| formula | symmetry | system | functional | remark | surface energy [J/m2] | measured |
|---|---|---|---|---|---|---|
| (110)-oriented Ga1 Ni1 Sc2 surface | P4/mmm | t_film = 4.5 Å | r2SCAN | - | 1.39 | - |
| (010)-oriented Cs1 F3 Na2 surface | Immm | t_film = 9.1 Å | SOGGA | doubtful: it includes the strain energy of another functional's geometry | 0.29 | - |
| (010)-oriented ordered AgTe0.5S1.5 surface | Cc | t_film = 11.4 Å | PBEsol+D3 | doubtful: it includes the strain energy of another functional's geometry | 0.51 | - |
| (11-20)-oriented P1 Rb1 Zn1 surface | P-6m2 | t_film = 10.1 Å | PBEsol | - | 0.49 | - |
| (100)-oriented Nb3 Rh7 surface | C2/m | t_film = 13.7 Å | SevenNet-0 (machine-learned potential) | - | 2.10 | - |
| (111)-oriented V surface | Im-3m | t_film = 3.4 Å | HSE12 | doubtful: it includes the strain energy of another functional's geometry | 2.51 | V (bcc, Im-3m): mean surface energy 2.5 J/m² |
| (001)-oriented In3 Pt2 Y2 surface | C2/m | t_film = 20.3 Å | HISS | doubtful: it includes the strain energy of another functional's geometry | 1.22 | - |
| (10-10)-oriented Cd3 S2 Se1 surface | P6_3mc | t_film = 7.3 Å | LDA | doubtful: it includes the strain energy of another functional's geometry | 0.41 | - |
| IrPTe | Pca21 | (010) surface, 12.1 Å film | PBEsol | - | 0.99 | - |
| (001)-oriented Cr1 Ru3 surface | Pmmn | t_film = 13.8 Å | MACE-MPA-0 (machine-learned potential) | - | 2.63 | - |
| (100)-oriented Mg2 Si1 Sn1 Sr1 surface | I4mm | t_film = 6.9 Å | r2SCAN | - | 0.91 | - |
| (101)-oriented Ag1 Ga2 Pt2 surface | P4/mbm | t_film = 10.5 Å | PET-MAD-S 1.6 (machine-learned potential) | - | 1.28 | - |
| (001)-oriented La1 Se2 surface | P2_1/c | t_film = 16.8 Å | r²SCAN+rVV10+SOC | doubtful: it includes the strain energy of another functional's geometry | 0.91 | - |
| (001)-oriented Ag3 Ga1 Mg1 Zn1 surface | P2_1/m | t_film = 8.9 Å | r²SCAN+SOC | - | 0.74 | - |
| (100)-oriented Co8 Sn1 surface | I4/mmm | t_film = 11.3 Å | r2SCAN | - | 2.37 | - |
| (10-10)-oriented Fe1 K1 Mo2 O8 surface | P-3m1 | t_film = 9.8 Å | HSE06 | - | 1.90 | - |